DFT results

Formula  Symmetry  Functional  Calculated band gap [eV]
HfSnSiGeO8  Cmm2  GGA-PBEsol  2.08
AlBN2  R3m  GGA-PBE  3.15